Computed values

XeF2 adsorbed on the (0001) face of β-Si3N4 carrying 6.0 × 10¹⁴ cm⁻² OH and 6.0 × 10¹⁴ cm⁻² NH, not dissociated, surface concentration 0.67E14 cm-2 / RPBE-D3//r2SCAN+rVV10 (remark: not checked against measurements; the surface is metastable, as it has a lower form; at best metastable, as a reacted form is lower in r2SCAN+rVV10) / adsorption energy (negative if bound) -0.35 eV